{"compound": "dehydrated amorphous SiO2 with 1.4 free OH groups per nm² and strained, exposed Si atoms", "system": "reaction O-H* + Ge2H6 → O-GeH2(GeH3)* + H2, surface cell area 1.45 nm², p = 10 Pa", "method": "transition-state theory on HSE06-D3(BJ)//r²SCAN+rVV10", "remark": "r2SCAN+rVV10 missed its lab check on sticking probabilities; one patch of a glass that a learned potential made; the slab has a lower form; with estimated vibrations", "log10(net TOF / s⁻¹) at 150 °C, without competing reactions": -17.5, "log10(net TOF / s⁻¹) at 250 °C, without competing reactions": -14.3, "log10(net TOF / s⁻¹) at 350 °C, without competing reactions": -12.2, "log10(net TOF / s⁻¹) at 450 °C, without competing reactions": -10.5}